Simulation summary

r2SCAN meta-GGA run on O vacancy with extra S near the As-terminated In0.5Ga0.5As(001)/Al2O3 interface, 1.0 Å into the amorphous Al2O3 from interface 1, the upper As-terminated (001) face of In0.5Ga0.5As against Al2O3 (remark: one site in one model; shallow levels aren't counted) finished: stable charge from the valence band maximum to the conduction band minimum of In0.5Ga0.5As = 0.00 e